Calculated properties

Calculations on S4 Sn1 Ta1 [No. 10] with r2SCAN meta-GGA yield a computed energy gap of 0.00 eV.
With DFT (PBE), we obtain for thortveitite (scandium disilicate) a computed energy gap of 4.33 eV.